Simulation summary

| crystal | space group | system | functional | result | measured |
|---|---|---|---|---|---|
| BaFe2Se4 | I4/m, no. 87 | - | r2SCAN meta-GGA | density 5.14 g/cm³; energy above competing phases -80 meV/atom; cohesive energy 4.09 eV/atom | - |
| Fe6Rh2N | I4/mmm, no. 139 | - | r2SCAN meta-GGA | formation energy 0.0 eV/atom | - |
| Li3SnBi2 | I41/amd, no. 141 | - | r2SCAN meta-GGA | formation energy -0.4 eV/atom | - |
| CoTl8O | P4/nmm, no. 129 | - | r2SCAN meta-GGA | density 10.59 g/cm³; energy above competing phases 102 meV/atom; cohesive energy 2.56 eV/atom; states at Fermi level 0.39 per eV per atom | - |
| CaThF6 | Pmma, no. 51 | - | r2SCAN meta-GGA | volume 13 Å³/atom | - |
| Pd6Bi3Sb | Pmm2, no. 25 | - | r2SCAN meta-GGA | magnetic moment 0.0 μB/atom | - |
| Rb2Ni3O4 | Fddd | - | r2SCAN+rVV10 | magnetic moment 0.0 μB/atom | - |
| Rb2MnBr4 | P4/mmm, no. 123 | - | r2SCAN with spin-orbit coupling in second variation | orbital moment of the most magnetic atom in r2SCAN 0.014 μB | - |
| Ni2Ga3Bi2 | R-3m, no. 166 | - | GGA-PBE | formation energy -0.2 eV/atom | - |
| Mn2Fe2Se5 | I-4, no. 82 | - | r2SCAN meta-GGA | volume 31 Å³/atom | - |
| 12R-Ba4CeMn3O12 | - | - | r2SCAN linear response | Curie-Weiss temperature by linear response -219 K | - |
| CsClF2 | R-3m, no. 166 | - | r2SCAN+rVV10 | bulk modulus 25 GPa | - |
| CsAlF3 | Fm-3m, no. 225 | - | HSE06 hybrid DFT | theoretical least direct gap 5.35 eV | - |
| RbHfZr2I6 | P-1, no. 2 | no spin | r2SCAN+D3 | formation energy -1.1 eV/atom | - |
| Ir2CuBe3 | P-3m1 | no spin | r2SCAN meta-GGA | bulk modulus 229 GPa | - |
| LiInPb2 | P2/m, no. 10 | - | r2SCAN meta-GGA | volume 27 Å³/atom | - |
| Mn7Cl12 | R-3, no. 148 | - | r2SCAN meta-GGA | formation energy -1.4 eV/atom | - |
| MnP2O7 | P21, no. 4 | - | r2SCAN+rVV10 | largest atomic moment 2.45 μB; magnetisation 0.00 T; lead of parallel spins over the best other order -5 meV per magnetic atom | - |
| CaSc2ZrN4 | I4/mmm, no. 139 | - | r2SCAN meta-GGA | bulk modulus 194 GPa; shear modulus 151 GPa; Young's modulus 361 GPa | - |
| Sr2Th3Pa2O13 | R-3m, no. 166 | - | r2SCAN meta-GGA | density 8.71 g/cm³; energy above competing phases 23 meV/atom; cohesive energy 7.46 eV/atom | - |
| Si2P2Se | Cmc21, no. 36 | - | HSE06 hybrid DFT | theoretical band gap 2.2 eV | - |
| GdScSi | I4/mmm, no. 139 | - | r2SCAN meta-GGA | largest atomic moment 7.32 μB; magnetisation 1.35 T; size of the spin polarisation at Fermi level 59 %; lead of parallel spins over the best other order 51 meV per magnetic atom | - |
| SrSO3 | R3m, no. 160 | - | r2SCAN+rVV10 | formation energy -2.3 eV/atom | SrSO3 (phase not stated): formation enthalpy = -1177 kJ/mol, or -2.44 eV/atom (298 K) |
| Hf2BTe MAX phase | - | - | r2SCAN meta-GGA | bulk modulus 129 GPa | - |
| Ba2PbUO6 | Fm-3m | - | r2SCAN meta-GGA | magnetic moment 0.0 μB/atom | - |
| Li2UMo2O10 | P-1, no. 2 | - | r2SCAN meta-GGA | magnetic moment 0.0 μB/atom | - |
| Rb2AuI | Fm-3m, no. 225 | - | HSE06 hybrid DFT | theoretical band gap 3.4 eV | - |
| Ruddlesden-Popper Sr2ZrO4 | I4/mmm | - | r2SCAN+rVV10 | density 5.11 g/cm³; energy above competing phases 39 meV/atom; cohesive energy 6.48 eV/atom | - |
| ScBO3 | R32, no. 155 | - | GGA-PBE | theoretical band gap 4.0 eV | - |
| Cs2LuBr5 | Pnma, no. 62 | - | HSEsol | volume 37 Å³/atom | - |
| LiYGe | P-62m, no. 189 | no spin | r2SCAN meta-GGA | bulk modulus 64 GPa | - |
| Cs2Ca2BrCl5 | Amm2, no. 38 | - | HSE06 hybrid DFT | theoretical least direct gap 5.90 eV | - |